{"compound": "Ba3O2(110)", "space_group": "I4_1md", "system": "film thickness 10.9 Å", "method": "PBEsol", "surface energy per unit area [J m⁻²]": 0.25}
{"compound": "hcp Co", "method": "PBEsol+DMFT", "largest persistent d-electron local moment in the paramagnet [μ_B]": 0.632, "instantaneous d-shell moment (maximum over sites) [μ_B]": 1.581}